Calculated properties

With PBEsol on r²SCAN+rVV10 geometries, we obtain for a substrate-free HfO2 film with a thickness of 6 cation layers, cut parallel to the (100) plane of the polar Pca21 crystal (c as the polar axis, adsorbate-free 1×2 supercell of area 51 Å² containing 2 Lu_Hf and 1 V_O, dopants in the second cation layer from the surface) (remark: not checked against measurements) a ΔE_sol for host + bixbyite Lu2O3 → Lu-doped host + monoclinic HfO2 of 0.395 eV per Lu and a vacuum-level offset of the doped film minus that of the undoped film (dopant-side face relative to the opposite face) of -0.39 eV.